Simulation summary

C20H24Mo2N2O8 (space group #2) | r2SCAN+rVV10 | ΔHf -0.40 eV/atom
MgNi3F8 (space group #166) | r2SCAN+U+rVV10 | ΔHf -2.58 eV/atom
Ra2PaTiO6 (space group #225) | r²SCAN | ΔHf -3.40 eV/atom
CoRh6Zn (space group #12) | r²SCAN | ΔHf -0.09 eV/atom
Y2Ag3Zn (space group Fmmm) | r²SCAN | ΔHf -0.30 eV/atom
CaAl (space group #63) | r²SCAN | ΔHf -0.26 eV/atom
Rb2Ag4S3 (space group C2/m) | r²SCAN | ΔHf -0.60 eV/atom
LaRhCu (space group #187) | r²SCAN | ΔHf -0.45 eV/atom
BaCa2Au2 (space group #36) | r²SCAN | ΔHf -0.67 eV/atom
Pd6Zn2Si (space group P-62m) | r²SCAN | ΔHf -0.52 eV/atom
CaHf5N6 (space group C2/m) | r²SCAN | ΔHf -1.86 eV/atom
Y4CuIn (space group #11) | r²SCAN | ΔHf -0.28 eV/atom
Cs3PrSm2Se6 (space group #12) | r2SCAN+rVV10 | ΔHf -2.03 eV/atom
Cr2RhIr (space group #25) | r²SCAN | ΔHf -0.21 eV/atom
TmPdSn (space group #62) | r²SCAN | ΔHf -0.96 eV/atom
ScNi2Al4 (space group Pnma) | r²SCAN | ΔHf -0.59 eV/atom
VFe2Pt2 (space group #12) | r²SCAN | ΔHf -0.38 eV/atom
SrV2O6 (space group #12) | r²SCAN | ΔHf -2.80 eV/atom
BaPu2Se4 (space group #63) | r2SCAN+rVV10 | ΔHf -2.05 eV/atom
MnNi12Ge3 (space group #123) | r²SCAN | ΔHf -0.22 eV/atom
Li3Pb2US6 (space group C2/m) | r²SCAN | ΔHf -1.27 eV/atom
MgSn4 (space group #139) | r²SCAN | ΔHf 0.05 eV/atom
Ta6NbFe5 (space group #71) | r²SCAN | ΔHf 0.01 eV/atom
HgIn4Br4 (space group #12) | r2SCAN+rVV10 | ΔHf -0.57 eV/atom
Sc3HfCu2 (space group #123) | r²SCAN | ΔHf -0.15 eV/atom
omega-RhCu2Al7 | r²SCAN | ΔHf -0.40 eV/atom
Sc2Mg3Al2 (space group #65) | r²SCAN | ΔHf -0.25 eV/atom
Ti2NiPtAl2 (space group P-6m2) | r²SCAN | ΔHf -0.73 eV/atom
K3Cd4F12 (space group #204) | r²SCAN | ΔHf -2.52 eV/atom
La6Se5S (space group C2/m) | r2SCAN+rVV10 | ΔHf -2.30 eV/atom
CaAsO3 (space group #2) | r²SCAN | ΔHf -2.31 eV/atom
Cr2Co3Ir3 (space group #187) | r²SCAN | ΔHf -0.08 eV/atom